Simulation summary

When talmessite (Ca2MgH4As2O10) is calculated with PBEsol, the hole effective mass (harmonic mean over directions) is 3.175 m₀.
We ran r²SCAN on orthorhombic tridymite (SiO2) (space group C2221) (-1% uniaxial strain along [100]) (remark: doubtful) and found that its hole effective mass (harmonic mean over directions) is 2.441 m₀.
We ran r²SCAN on HfZrO4 (space group Pc) (remark: doubtful) and found that its hole effective mass (harmonic mean over directions) is 2.529 m₀.
We ran WC on CaSrZr2O6 (space group Cmmm) (remark: doubtful) and found that its hole effective mass (harmonic mean over directions) is 1.245 m₀.
We ran PBE on NaMnBi (space group P4/nmm, no. 129) (+1.5% biaxial strain in the (110) plane) and found that its hole effective mass (harmonic mean over directions) is 0.238 m₀, its largest local magnetic moment (spin contribution) is 3.732 μ_B, its strain energy E_s is 1.588 meV atom⁻¹ and its average in-plane stress (tensile positive) is 0.710 GPa. As measured, unstrained NaMnBi (PbFCl type, P4/nmm) has an ordered moment of 4.58 μB (for Mn, extrapolated to 0 K).
We ran vdW-DF-cx on yttrium indium oxide (space group R32, no. 155) (remark: doubtful) and found that its hole effective mass (harmonic mean over directions) is 2.268 m₀.
We ran r²SCAN on HfWO5 (space group C2) (+3.6% biaxial strain in the (100) plane, other dimensions held) (remark: doubtful) and found that its hole effective mass (harmonic mean over directions) is 3.020 m₀.
We ran PBE on hafnium titanate (space group Cm, no. 8) (-2% uniaxial strain along [010]) (remark: doubtful) and found that its hole effective mass (harmonic mean over directions) is 3.877 m₀.
When a freestanding sheet of tin diselenide is calculated with PBEsol, the hole effective mass (harmonic mean over directions) is 0.347 m₀.
When Mg5ZnO6 (space group C2/m, no. 12) (+1.5% shear strain between [001] and [010]) is calculated with PBEsol, the hole effective mass (harmonic mean over directions) is 1.682 m₀, the strain energy E_s is 0.569 meV atom⁻¹ and the τ is 1.296 GPa.
When Hf2ZrTiO8 (space group Cm, no. 8) (-3% biaxial strain in the (010) plane) is calculated with PBEsol, the hole effective mass (harmonic mean over directions) is 2.469 m₀, the strain energy E_s is 28.87 meV atom⁻¹ and the average in-plane stress (tensile positive) is -12.03 GPa.
When Al2BN3 (space group P3m1, no. 156) is calculated with PBE, the hole effective mass (harmonic mean over directions) is 0.827 m₀.
When paraelectric lithium niobate is calculated with optB88-vdW, the hole effective mass (harmonic mean over directions) is 1.808 m₀.
We ran PBE on HfSiO4 (space group P2) (-2.25% uniaxial strain along [010], other dimensions held) (remark: doubtful) and found that its hole effective mass (harmonic mean over directions) is 2.485 m₀.
When TiSiC2 (space group R3m) is calculated with PBEsol, the hole effective mass (harmonic mean over directions) is 1.392 m₀, the Voigt–Reuss–Hill shear modulus is 64.03 GPa, the aggregate Young's modulus Y (VRH) is 172.7 GPa, the c11 is 349.2 GPa and the c12 is 113.5 GPa.
When NaScHf2O6 (space group I-42m) (at 16 GPa) is calculated with optB88-vdW, the hole effective mass (harmonic mean over directions) is 1.228 m₀.
When BaSrHf2O6 (space group Imm2, no. 44) (on the lattice of BaSrTi2O6) is calculated with mBJ (remark: doubtful), the hole effective mass (harmonic mean over directions) is 7.418 m₀.
When Ag2TaNbO6 (space group R3) (+4.5% biaxial strain in the (0001) plane) is calculated with PBE (remark: doubtful), the hole effective mass (harmonic mean over directions) is 2.719 m₀.
When Ge4SnSiN8 (space group R3m) (-1% biaxial strain in the (0001) plane) is calculated with r²SCAN, the hole effective mass (harmonic mean over directions) is 0.711 m₀, the strain energy E_s is 3.952 meV atom⁻¹ and the average in-plane stress (tensile positive) is -6.346 GPa.
When cubic lead hafnate is calculated with PBEsol (remark: doubtful), the hole effective mass (harmonic mean over directions) is 0.458 m₀.
When CsCdF2I (space group Pmmm, no. 47) (-1% biaxial strain in the (001) plane) is calculated with PBE (remark: doubtful), the hole effective mass (harmonic mean over directions) is 0.703 m₀.
We ran PBE on Pb4SSeTe2 (space group C2, no. 5) and found that its hole effective mass (harmonic mean over directions) is 0.160 m₀ and its configurational energy (Pmm2 ordering taken as zero) is 5.338 meV atom⁻¹.
When SrCaSn2O6 (space group P4/mmm) is calculated with PBEsol+U (remark: doubtful), the hole effective mass (harmonic mean over directions) is 1.008 m₀.
When indium phosphide (+1.5% uniaxial strain along [110]) is calculated with LDA, the hole effective mass (harmonic mean over directions) is 0.109 m₀, the strain energy E_s is 1.410 meV atom⁻¹ and the stress along the uniaxial loading direction (positive for tension) is 1.363 GPa. When unstrained InP (F-43m) is measured, the hole mass is 0.6 m_e (298 K, density-of-states).